According to DD-PBE0 on HSE06 geometries, Cl incorporated on the C sublattice adjacent to an O interstitial defect in 4H-silicon carbide (P6_3mc) (4H polytype, charge 0, spin 1/2, on the quasi-cubic site of C, about Cs symmetry, nucleus: Si with 4 C at 1.87 to 1.90 Å and 1 Si at 2.59 Å, 2.59 Å from the atom with the most spin, mean of 2 alike) (remark: rough, as it's sensitive to the k-mesh; the isotropic part lacks core polarization) has an A_iso(²⁹Si) of -21.4 MHz and a b(²⁹Si) (A∥ = a + 2b) of -1.69 MHz.
At the r2SCAN on HSE06 geometries level, Y incorporated on the Si sublattice in low quartz (silica) (charge +1, spin 1, about C1 symmetry, nucleus: Si with 4 O at 1.59 to 1.67 Å, 3.94 Å from the atom with the most spin) (remark: a lower, rearranged state exists; the isotropic part lacks core polarization) shows an A_iso(²⁹Si) of 18.5 MHz and a b(²⁹Si) (A∥ = a + 2b) of -0.50 MHz.
According to DD-PBE0 on HSE06 geometries, Sn on Si's site next to interstitial C in diamond cubic Si (Fd-3m) (charge +1, spin 1/2, about Cs symmetry, nucleus: Si with 4 Si at 2.33 to 2.36 Å, 3.2 Å from the atom with the most spin, mean of 2 alike) (remark: sensitive to the k-mesh; rough, as it's sensitive to the k-mesh; the isotropic part lacks core polarization) has an A_iso(²⁹Si) of -25.6 MHz and a b(²⁹Si) (A∥ = a + 2b) of -5.19 MHz.
According to PBEsol on HSE06 geometries, C incorporated on the Si sublattice adjacent to P incorporated on the Si sublattice in beta-silicon nitride (charge 0, spin 1/2, about C1 symmetry, nucleus: Si with 4 N at 1.75 to 1.78 Å, 2.99 Å from the atom with the most spin) (remark: the isotropic part lacks core polarization) has an A_iso(²⁹Si) of -78.1 MHz and a b(²⁹Si) (A∥ = a + 2b) of -4.08 MHz.
According to PBEsol on HSE06 geometries, C on N's site next to interstitial H in Si2N2O (Cmc21) (charge -1, spin 1/2, about C1 symmetry, nucleus: Si with 1 O at 1.64 Å, 2 N at 1.73 to 1.74 Å and 1 C at 1.78 Å, 2.44 Å from the atom with the most spin) (remark: this charge is never the stable one; the isotropic part lacks core polarization) has an A_iso(²⁹Si) of -7.12 MHz and a b(²⁹Si) (A∥ = a + 2b) of -3.94 MHz.